Simulation summary

intermetallic Pd₂Pt₈Zn (C2/m, monoclinic) / DFT-r2SCAN / V_zz at the Pd nucleus 0.97 ×10²¹ V/m² / η_Q(Pd) 0.21 / magnitude of C_Q(Pd) 15.4 MHz / Pd NQR frequency ν_NQR (highest line) 4.59 MHz / V_zz at the Zn nucleus -1.10 ×10²¹ V/m² / η_Q(Zn) 0.06